Computed values

Q: What does LDA give for MnCoPd₂ in C2/m?
A: The ΔEf is 0.15 eV per atom.

Task: estimate the PBEsol result for NaAlSe2 in P-3m1.
Answer: ΔEf -1.01 eV per atom

Task: estimate the PET-MAD-S 1.6 (machine-learned potential) result for C7Si5 in Pm.
Answer: frequency of the lowest Γ-point optical mode (negative values denote imaginary frequencies) 155.1 cm-1

Task: estimate the mBEEF result for MgIn₂ in I4/mmm.
Answer: atomic volume 23.6 A^3/atom

Task: estimate the MACE-MPA-0 (machine-learned potential) result for Tl₅AgO₂Te in P4/mmm.
Answer: atomic volume 30.8 A^3/atom

Q: What does SG4 give for La₂PtNi₃ in R3̄m (lattice fixed to that of Ca₂PtNi₃)?
A: The D(E) averaged from about 0.2 eV below to about 0.2 eV above EF is 0.566 states/eV per atom.

Task: estimate the B1WC result for Ba₂SrCaS₄ in P2/m.
Answer: calculated band gap Eg 3.10 eV

Task: estimate the HSEsol+SOC result for ZrCdAl2 in P4/mmm.
Answer: calculated band gap Eg 0.00 eV

Task: estimate the r2SCAN result for YTaNi₂Sn₂ in R3m.
Answer: ΔEf -0.53 eV per atom

Q: What does MACE-MPA-0 (machine-learned potential) give for Sc2AgZn in Pmma (+0.5% biaxial strain in the (001) plane)?
A: The strain energy Es is 0.428 meV atom⁻¹ and the ⟨σ∥⟩ (tension positive) is 0.695 GPa.

Q: What does PBEsol give for Sr₂CuPd₃P₄ in P4̄m2 (ε_biax = +3% in the (001) plane, all other strains zero) (remark: doubtful)?
A: The D(E) averaged from about 0.2 eV below to about 0.2 eV above EF is 0.394 states/eV per atom and the strain energy Es is 21.30 meV atom⁻¹.

Task: estimate the v2-sregTM result for Ni3Ir2Co5 in P3m1.
Answer: net magnetic moment μ 1.15 Bohr magnetons per atom

Task: estimate the CAM-B3LYP result for Li₂ZnSi in F4̄3m.
Answer: calculated band gap Eg 2.97 eV

Q: What does vdW-DF2 give for IrNi₄ in Immm (remark: doubtful)?
A: The atomic volume is 12.7 A^3/atom.

Q: What does rigid-ion Morse (force field) give for BaCaSn2O6 in P4/mmm?
A: The frequency of the lowest Γ-point optical mode (negative values denote imaginary frequencies) is -64.18 cm-1.

Task: estimate the r2SCAN result for CaAu4Hg2 in I4/mmm.
Answer: ΔEf -0.31 eV per atom

Q: What does vdW-DF2 give for VWGe₄ in C2/m (ε_biax = -2.4% in the (100) plane, all other strains zero)?
A: The D(E) averaged from about 0.2 eV below to about 0.2 eV above EF is 0.459 states/eV per atom, the strain energy Es is 17.00 meV atom⁻¹ and the ⟨σ∥⟩ (tension positive) is -7.174 GPa.

Q: What does PBEsol give for In₂Si₂O₇ in P2₁/c (lattice fixed to that of Y₂Si₂O₇)?
A: The calculated band gap Eg is 2.16 eV.

Q: What does r2SCAN+D3(BJ) give for Mo₄ReS₉Te in Cm ((001) biaxial strain, ε = -1.6%)?
A: The calculated band gap Eg is 0.00 eV.

Q: What does SevenNet-l3i5 (machine-learned potential) give for HfZrTi2O8 in Cm?
A: The atomic volume is 13.3 A^3/atom.

Q: What does PBEsol give for Si5C in P2/m (-2.25% biaxial strain in the (001) plane)?
A: The calculated band gap Eg is 0.00 eV.

Task: estimate the r2SCAN+D4 result for C₆Br₆ in P2₁/c (remark: doubtful).
Answer: hole conductivity effective mass (directional harmonic mean) 1.582 m₀

Q: What does PBEsol give for Zr₃Sn in I4̄?
A: The D(E) averaged from about 0.4 eV below to about 0.4 eV above EF is 1.050 states/eV per atom.

Task: estimate the PBEsol result for MgCd3S3Se in Pmmm.
Answer: atomic volume 19.9 A^3/atom

Q: What does LDA give for VMn₂ in Fd3̄m?
A: The D(E) averaged from about 0.2 eV below to about 0.2 eV above EF is 1.782 states/eV per atom.

Q: What does r2SCAN give for Ba₂Fe₂OSe₂H₂ in I4/mmm?
A: The polycrystalline transverse sound velocity is 2.474 km s⁻¹ and the Debye temperature from elastic constants is 307.1 K.

Q: What does GAM give for CaIrAlO₆ in P3̄1c (remark: without LO-TO splitting)?
A: The top zone-centre optical mode is 692 cm-1.

Q: What does r2SCANh give for Ag₂HfSeO₆ in R3 (lattice fixed to that of Ag₂HfTeO₆)?
A: The calculated smallest direct gap is 1.733 eV and the median optical transition energy is 8.658 eV.

Task: estimate the PET-OMat-S (machine-learned potential) result for In₂Au₂Al₃Sb₇ in R3m (remark: without LO-TO splitting).
Answer: top zone-centre optical mode 311 cm-1

Task: estimate the PBEsol+DMFT result for Y₂CoMnCSi₂ in Cm.
Answer: largest long-lived d-shell local moment in the paramagnetic state 0.262 μ_B, highest instantaneous on-site magnetic moment of the d electrons 1.895 μ_B and quasiparticle mass enhancement 1.194

Q: What does r2SCAN give for LuIn2BiTe4 in P2/m?
A: The bulk modulus B0 is 32 GPa.

Q: What does r2SCAN+SOC give for Zr₆C in P3̄1m?
A: The atomic volume is 21.3 A^3/atom.